Simulation summary

CsCl-type LaAg in Pm-3m, #221, (221) surface by DFT-r2SCAN -> work function Φ 2.8 eV
CrAl3 in I4/mmm, #139 by DFT-r2SCAN -> mean E_vac for a set of vacancies 1.57 eV
Na2PbI4 in Cmmm by r²SCAN+rVV10 -> enthalpy of formation -1.2 eV atom⁻¹
Ca2SbH in P4/nmm, #129 by HSE06 with spin-orbit coupling -> Eg,dir − Eg (HSE06+SOC) 0.86 eV, HSE06 band gap reduction due to spin-orbit coupling 0.09 eV
akimotoite (magnesium metasilicate) in R-3, #148, (0001) surface by DFT-r2SCAN -> ionisation energy 5.2 eV
Zr2Nb2Rh in I4/mmm, #139, (110) surface by DFT-r2SCAN -> work function Φ 4.1 eV
RhSn2 in Cmce by r²SCAN+rVV10 -> ρ 9.31 g/cm^3, energy above the convex hull of competing phases -33 meV atom⁻¹, cohesion energy 4.69 eV atom⁻¹, electronic density of states at the Fermi level N(EF) 0.29 per eV per atom [expt.: RhSn2 (CoGe2 type): density = 9.39 g/cm³ (low-temperature form)]
bismutocolumbite (bismuth niobate), (010) surface by band alignment in G0W0 (on r²SCAN's bands) (remark: about 0.6 eV more on a face of like energy) -> G0W0 limiting barrier height from GaAs 0.46 eV
Ag2CdSiTeS3 in Cm, #8 by DFT-r2SCAN -> r2SCAN high-frequency relative permittivity 6.68
Nb2W5 in R-3m, #166 by DFT-r2SCAN -> Wulff shape elongation 1.01, equilibrium crystal shape (ECS) flatness 1, average surface energy γ_avg of the Wulff particle 3.33 J/m^2, E_form (5 nm NP) 0.374 eV atom⁻¹, equilibrium crystal shape (ECS) sphericity Ψ 0.95
Mn2Co2GaGe in Pmc21 by DFT-r2SCAN -> shear modulus μ 63 GPa, Young's modulus E 162 GPa
Pt3Ga in P4/mbm, #127, (101) surface by the study of adsorption in HSE06+D4 (starting from r²SCAN's structures) -> HSE06-D4 adsorption energy of CO -2.16 eV